1. rhombohedral MgScAlHfO$_{6}$ (R3): r2SCAN+rVV10 hole mass (harmonic mean over directions) 1.531 m_e
2. tetragonal Cd$_{3}$Zn$_{2}$S$_{3}$Te$_{2}$ (I-4m2): PBEsol+D3 (remark: doubtful) hole mass (harmonic mean over directions) 0.249 m_e
3. monoclinic ZrTeSe$_{4}$ (C2/m): rev-vdW-DF2 hole mass (harmonic mean over directions) 0.138 m_e, shear modulus (Hill average) 21.04 GPa, Young's modulus (Hill average) 51.63 GPa, Poisson's ratio (Hill average) 0.227
4. rhombohedral Ti$_{2}$PtNiGe$_{2}$ (R3m): LDA hole mass (harmonic mean over directions) 1.042 m_e